First-principles data

Ag₅Pt₄ (#139)
functional: EAM (force field)
bulk modulus: 152 GPa

TaTi₂Ge₆ (#21), Ga_Ge center (next to 5 Ge, 1 Ta and 4 Ti), 1 in 24
functional: DFT-HSE06
density of states within about 0.4 eV of the Fermi level: 0.289 states/eV per atom